KPtF₆ (R3̄m), (112̄0) slab, film thickness 7.6 Å / r2SCAN / E_surf: 0.13 J/m²